DFT results

evGW0@r2SCAN gives BeCd2Hg2S5 in P1 a calculated energy gap of 1.86 eV.
DFT (LDA) predicts that Li$_{3}$AgLu$_{4}$Te$_{8}$ in P$\bar{3}$m1, trigonal (remark: doubtful: it includes the strain energy of another functional's geometry) has an excess enthalpy over a mechanical mixture of P$\bar{3}$m1 LiLuTe$_{2}$ and P$\bar{3}$m1 AgLuTe$_{2}$ of 1.025 meV atom⁻¹.
DFT-HSE06 gives a $\mathrm{N_{O}}$ center (next to 2 In and 1 Sc) in K$_{2}$ScInO$_{4}$ in P2/m, monoclinic (on 1 of 16 sublattice sites) a calculated maximum bandgap in the neighbourhood of the Fermi energy of 2.227 eV, a calculated gap between the highest occupied and lowest unoccupied levels of 2.227 eV, a total magnetic moment per cell of 1 Bohr magnetons and a largest local spin magnetic moment μ$_{spin}$ of 0.744 Bohr magnetons.
DFT-HSE06 predicts that Fe$_{5}$Co$_{3}$Pd$_{2}$ in P4/mmm, tetragonal (remark: doubtful: it includes the strain energy of another functional's geometry) has a formation energy per atom of -0.34 eV per atom.